First-principles data

Crystal & Space group & Functional & Optical reflectivity R at 450 nm [%] & Optical reflectivity R at 550 nm [%] & Optical reflectivity R at 633 nm [%] & Optical reflectivity R at 650 nm [%] \\
\hline
Al$_4$Ag$_3$Ba$_2$Ge & P$\bar{4}$m2, No. 115 & r2SCAN meta-GGA & 48 & 56 & 63 & 63 \\
Sc3AlGe2 & Immm & r2SCAN meta-GGA & 43 & 42 & 47 & 48 \\
hexagonal DyGe6Mn6 & P6/mmm & r2SCAN meta-GGA & 46 & 48 & 55 & 55 \\
SnGa$_3$In$_{12}$ & Pmmm, No. 47 & r2SCAN meta-GGA & 89 & 89 & 89 & 89 \\